Formula & Space group & System & Theory & Remark & Energy of the pair relative to the two isolated defects [eV] \\
\hline
BaSr$_{5}$TiO$_{8}$ & No. 123 & middle dopant pair & r²SCAN & - & 0.004 \\
Mg$_{5}$Pt$_{20}$Zn$_{13}$Sn$_{2}$ & No. 1 & distant dopant pair & r²SCAN & doubtful & 0.227 \\
In4Al4S7I & P1 & middle pair & r²SCAN & doubtful: it includes the strain energy of another functional's geometry & 0.453 \\
Rb$_{2}$Sr$_{4}$Bi$_{2}$O$_{9}$F & No. 1 & two solute atoms near each other & r²SCAN & doubtful: the cells may differ in a second way, such as a distortion that only some of them made, so their differences needn't come from the stated change & -2.043 \\
Ba$_{3}$Mn$_{3}$Zn$_{3}$Se$_{8}$S & No. 8 & distant dopant pair & r2SCAN+rVV10 & not the ground state; doubtful: it includes the strain energy of another functional's geometry & -0.133 \\
Al5B20C2N23 & P1 & middle pair & MS-PBEl & doubtful: it includes the strain energy of another functional's geometry & -0.666 \\
Mg$_{3}$Pb$_{12}$Te$_{2}$S$_{10}$Se$_{3}$ & No. 8 & two solute atoms near each other & r2SCAN+SOC & doubtful: it includes the strain energy of another functional's geometry & -0.011 \\
Sc$_{3}$Ru$_{3}$ZnGa$_{8}$ & No. 160 & two solute atoms near each other & r²SCAN & doubtful: the reference from which the result counts may be unsound & 0.059 \\
Y$_{3}$Sc$_{2}$AlPN$_{5}$ & No. 1 & middle dopant pair & MS0 & doubtful: it includes the strain energy of another functional's geometry & 0.451 \\
Sr8Cu7Pd & Pmm2 & middle pair & AM05 & doubtful: it includes the strain energy of another functional's geometry & 0.070 \\
Y$_{3}$Cu$_{9}$ZnGa$_{5}$ & No. 15 & distant dopant pair & HSE & doubtful: it includes the strain energy of another functional's geometry & 0.006 \\
Pb6SnPTe6 & P1 & close pair & CHGNet 0.3.0 (machine-learned potential) & - & 0.053 \\
Cr$_{15}$Sb & No. 8 & middle dopant pair & PET-OMat-S (machine-learned potential) & doubtful: the cell, or its vacuum, may be too small for this result & -0.764 \\
Zr$_{4}$IrPt$_{7}$Ag$_{4}$ & No. 12 & two solute atoms near each other & HSE & doubtful: it includes the strain energy of another functional's geometry & -0.005 \\
Ge$_{2}$Si$_{13}$As & No. 1 & two solute atoms near each other & HSE & doubtful: it includes the strain energy of another functional's geometry & -0.201 \\
CoSi31 & R3 & close pair & r²SCAN & doubtful & 0.410 \\